First-principles data

Ag8HgSr2Zn [#187] | mBEEF | density of states within about 0.4 eV of the Fermi energy 0.351 states/eV per atom
SeTeTi [#216] | DFT-LDA | density of states within about 0.4 eV of the Fermi energy 0.520 states/eV per atom
Al3GaV4Zr4 [#38] | SOGGA11 | density of states within about 0.4 eV of the Fermi energy 1.114 states/eV per atom
L12 Pt3Sn [Pm-3m] | DFT-LDA | density of states within about 0.4 eV of the Fermi energy 0.328 states/eV per atom
La2Sc4In3Ga3 [I4/mmm] | WC | density of states within about 0.4 eV of the Fermi energy 0.720 states/eV per atom
Mn2Ni3Cu [P4/mmm], on the lattice of Mn2Pd3Cu | GGA-PBEsol | density of states within about 0.4 eV of the Fermi energy 0.986 states/eV per atom | highest phonon frequency at q = 0 for the cell used in the calculation 187.4 1/cm | largest on-site spin moment 3.602 μB
CoOTe [#129] | r²SCAN | density of states within about 0.4 eV of the Fermi energy 0.436 states/eV per atom | spin polarisation of the electronic states near the Fermi level -21.83 % | largest on-site spin moment 2.455 μB
Pt2RuV [#123] | GGA-PBEsol | density of states within about 0.4 eV of the Fermi energy 0.981 states/eV per atom | spin polarisation of the electronic states near the Fermi level 18.97 % | largest on-site spin moment 0.395 μB
Ag2Cu2TiZr3 [#107] | r²SCAN | density of states within about 0.4 eV of the Fermi energy 0.556 states/eV per atom | highest phonon frequency at q = 0 for the cell used in the calculation 243.7 1/cm | energy of mixing ΔE_mix (reference states: Ti2AgCu and Zr2AgCu, both in space group P4mm) 18.22 meV/atom
C2SiV3 [#194], fixed Ti3C2Si cell | r²SCAN | density of states within about 0.4 eV of the Fermi energy 0.823 states/eV per atom
As2CrTi [#164] | r2SCAN+SOC | density of states within about 0.4 eV of the Fermi energy 0.548 states/eV per atom | largest on-site spin moment 3.125 μB | magnitude of the largest atomic orbital magnetic moment 0.010 μB
Sc4HfTiIn6 [I4/mmm] | DFT-LDA | density of states within about 0.4 eV of the Fermi energy 0.925 states/eV per atom | spin polarisation of the electronic states near the Fermi level 0.46 % | largest on-site spin moment 0.020 μB